DFT results

r2SCAN predicts that calcium yttrium copper oxide (Ca3YCu4O8) (#139) has a bulk modulus K of 142 GPa. AMSET (r2SCAN's bands fitted to HSE06's, with spin-orbit coupling) predicts that GeSi2 (R-3) (temperature: 600, bands: hse06, carriers: electrons, doping: 21) has an electron POP scattering rate at 600 K (undoped crystal) of 2.9 per ps. the Bethe-Salpeter equation for an X-ray absorption spectrum (on r2SCAN's bands) predicts that (NO2)(SO3F) (#160) has a N K-edge XANES first-peak cross section (BSE) of 15.56 Mb. Boltzmann equation in PET-MAD, on a structure that the potential relaxed and DFT didn't predicts that Co2Sn3Te2S (#2) (temperature: 300) has a fractional contribution of the wave-like channel to κph at T = 300 K from the BTE using a machine-learning potential (MLP) of 4.03 %, a τ_4ph⁻¹/τ_tot⁻¹ for heat-carrying phonons at T = 300 K (machine-learned potential, Boltzmann equation) of 4.5 %, a mean free path above which phonons carry half of the heat at 300 K (Boltzmann transport, machine-learned potential) of 89.4 nm, a BTE-calculated a-axis lattice thermal conductivity κL at T = 300 K using a machine learning potential (MLP) of 4.11 W/mK, a κ_lat along the b axis at 300 K from the phonon Boltzmann equation with a machine-learned potential of 3.38 W/mK and a c-axis phonon thermal conductivity κph at T = 300 K (Boltzmann transport equation, MLFF) of 5.09 W/mK. a learned potential, harmonic, on a structure that the potential relaxed and DFT didn't predicts that MoTeO6 (#148) has a lowest Γ-point optical phonon frequency from a machine-learned potential (negative if imaginary) of 123 cm-1, a MLIP highest zone-center phonon frequency without the non-analytical correction of 954 cm-1, a lowest vibrational wavenumber among modes that double the unit cell (machine-learned force field, negative when imaginary) of 54 cm-1, a frequency of the most unstable phonon mode with a machine-learned interatomic potential (negative, or 0 if all modes are stable) of 0 cm-1, an upper limit of the phonon spectrum predicted by an ML potential of 964 cm-1 and a mean phonon frequency ⟨ω⟩ (MLIP) of 408 cm-1. r2SCAN gives D019 Ti3In (#194) a shear modulus of 49 GPa and a Young's modulus of 130 GPa. r2SCAN gives lead cadmium titanium oxide (PbCd2TiO6) (#146) an interband spacing to the next-higher band at the electron band edge of 2.14 eV, a minimum VB1–VB2 splitting over states near the VBM of 0.00 eV, a minimum eigenvalue of the hole effective-mass tensor of 1.88 m_0, a highest hole effective mass in any crystal direction of 3.04 m_0, a depth of the highest opposite-spin valence state below the valence band maximum of 0.00 eV and a splitting between the top two valence bands at the VBM of 0.20 eV. r2SCAN+rVV10 gives Ga3OCl5 (#2) a mean atomic volume of 25.6 Å³ per atom.